DFT results

Task: estimate the HSE06+D3 result for bismuth cobalt gallium oxide (BiCo2GaO5) (Cmcm).
Answer: largest atomic moment 2.58 μB, magnetisation 0.00 T and lead of parallel spins over the best other order -6 meV per magnetic atom

Q: What does r2SCAN give for LiLa2In intermetallic (Fm-3m)?
A: The formation energy is -0.36 eV per atom.

Task: estimate the r2SCAN+rVV10 result for Pt3Se2 (P21/c).
Answer: volume 18.2 Å³ per atom

Q: What does r2SCAN+rVV10 give for ZnGa(CN2)N (P63mc)?
A: The density is 5.25 g/cm³, the energy above competing phases is 224 meV/atom and the cohesive energy is 4.59 eV/atom.

Task: estimate the HSE06 result for LiMgAs (F-43m).
Answer: computed band gap 1.94 eV

Q: What does r2SCAN give for vanadium oxide (V7O8) (I-42m)?
A: The formation energy is -2.37 eV per atom.

Task: estimate the r2SCAN+rVV10 result for InSnSiSb (Pc).
Answer: formation energy -0.05 eV per atom

Q: What does r2SCAN+rVV10 give for Cu3 F1 S1 (P1)?
A: The volume is 13.4 Å³ per atom.

Task: estimate the r2SCAN result for K3(ClO4)2Cl (P3m1) (no spin).
Answer: volume 18.2 Å³ per atom

Task: estimate the PBEsol result for niobium chromium carbide (NbCr2C2) (P-3m1).
Answer: volume 10.1 Å³ per atom

Task: estimate the r2SCAN result for scandium rhodium oxide (ScRh3O6) (Pc).
Answer: volume 10.8 Å³ per atom

Q: What does r2SCAN+rVV10 give for the (11-1) facet of cesium strontium cadmium iodide (Cs2SrCdI6) (P21/c)?
A: The surface energy is 0.21 J/m².

Task: estimate the r2SCAN result for nickel chromium oxide (NiCrO4) (Cmcm).
Answer: density 4.27 g/cm³, energy above competing phases -91 meV/atom and cohesive energy 4.90 eV/atom

Task: estimate the r2SCAN+DMFT at 600 K, paramagnetic result for As6 Co4 Ga6 Ir1 Mn1 O18 Sr12 (C222) (double counting: following, bands: r2scan, kelvin: 600).
Answer: paramagnet's gap by DMFT 0.0 eV, lasting local moment by DMFT 2.08 μB and instantaneous local moment by DMFT 2.96 μB

Q: What does r2SCAN give for Tb3Cr3Te4 (P4mm) (remark: 4f moments left out; the magnetic order is undecided)?
A: The largest atomic moment is 4.02 μB, the magnetisation is 0.20 T, the size of the spin polarisation at Fermi level is 11 % and the lead of parallel spins over the best other order is -243 meV per magnetic atom.

Task: estimate the r2SCAN+rVV10 result for Ge2 In2 S3 (P-3m1).
Answer: density 4.67 g/cm³, energy above competing phases 56 meV/atom and cohesive energy 3.73 eV/atom